Formula; Symmetry; Functional; Remark; Electron band mass [mₑ]
MnGe4Se5; I4; PBEsol+U+SOC; "not the ground state; doubtful: the gap is so narrow that the bands may be inverted"; 0.15